Calculated properties

- [Cu(C7H6N2)(H2O)2]⁺ cation in water, distorted T-shaped, singlet, ligand bound by 1 ring N, protonated at ring N; ligand, in any protonation state: benzimidazole: ωB97M-V/SMD//B3LYP-D4 with no outer waters Wiberg bond order between copper and the coordinated ring nitrogen 0.28, lowest Cu–H2O bond order (Wiberg) 0.06, max. WBI(Cu–OH2) 0.17